Simulation summary

## HCHO* → CH₂* + O* on Ir(111) precovered with 7.8 Cl/nm², 1.03 nm² cell
harmonic transition-state theory on r²SCAN+rVV10//rev-vdW-DF2 results
remark: the same calculation in rev-vdW-DF2 missed its lab check on clean surfaces' barriers; the layer rearranges into a higher form than its reference, and a lower one may exist; the barrier may be too high, as the path starts above the reactants' lowest state; the search may have missed a lower arrangement of the layer; a lower path, on which other bonds change too, may exist
log10(k_rev/s⁻¹) at 300 °C, per site at unit coverages: -0.8

## gas-phase formation of WH₄F₂ and SiH₃F from WH₃F₃ and SiH₄ via ligand exchange
ωB97X-D3(BJ) results
d(W-F) for the reacting bond of reactant 1: 1.82 Å
Mayer bond order in reactant 1 of the W–F bond involved in the reaction: 1.13
first reactant's Hirshfeld charge on tungsten: 0.69 e
r(Si-H) for the reacting bond of reactant 2: 1.48 Å
BO_Mayer(Si–H) of the reacting bond in reactant 2: 0.96
charge on the silicon centre in the second reactant by Hirshfeld partitioning: 0.29 e